Calculated properties

When BaYPd8B2 (P6/mmm) is calculated with DFT (r2SCAN), the product of resistivity and electron mean free path along the least favourable axis is 34.2 ×10⁻¹⁶ Ω m².
When tetragonal Ag2PtIn (P4/mmm) is calculated with DFT (r2SCAN), the product of resistivity and electron mean free path along the least favourable axis is 11.7 ×10⁻¹⁶ Ω m².
We ran DFT (r2SCAN) on tetragonal MgMn2Pt3 (P4/mmm) and found that its product of resistivity and electron mean free path along the least favourable axis is 29.1 ×10⁻¹⁶ Ω m².
When orthorhombic Pt5Zn2Ge (Pbam) is calculated with DFT (r2SCAN), the product of resistivity and electron mean free path along the least favourable axis is 40.4 ×10⁻¹⁶ Ω m².
When tetragonal Ti5Pd4Pt (P4/mmm) is calculated with DFT (r2SCAN), the product of resistivity and electron mean free path along the least favourable axis is 10.7 ×10⁻¹⁶ Ω m².
We ran DFT (r2SCAN) on PaPd6Cu (P4/mmm) and found that its product of resistivity and electron mean free path along the least favourable axis is 25.9 ×10⁻¹⁶ Ω m².
When orthorhombic Mg2Ir2Sn (Immm) is calculated with DFT (r2SCAN), the product of resistivity and electron mean free path along the least favourable axis is 17.9 ×10⁻¹⁶ Ω m².
We ran DFT (r2SCAN) on Sr2Zn5Sn3 (P4mm) and found that its product of resistivity and electron mean free path along the least favourable axis is 61.6 ×10⁻¹⁶ Ω m².